DFT results

RbTlMn2Br8 (P-3) | r2SCAN+U+rVV10 | band center ε_3d − E_VBM of occupied Mn states: -3.19 eV | 4p-projected electron count per Br site in the occupied bands: 5.5 | band center ε_4p − E_VBM of occupied Br states: -1.88 eV
LiCeCuS3 (P2_1/m, monoclinic) | r²SCAN | band center ε_3p − E_VBM of occupied S states: -2.74 eV
Ag2PbCl4 (C2/m) | r2SCAN+rVV10 | band center ε_3p − E_VBM of occupied Cl states: -2.54 eV
Rb2MgGeCl6 (Fm-3m, cubic) | r2SCAN+rVV10 | band center ε_3p − E_VBM of occupied Cl states: -2.31 eV